| formula | space group | method | largest spin moment within a sphere [μB] |
|---|---|---|---|
| monoclinic Tl₃ScPu₂Te₆ (thallium scandium plutonium telluride) | #12 | r²SCAN+rVV10 | 4.98 |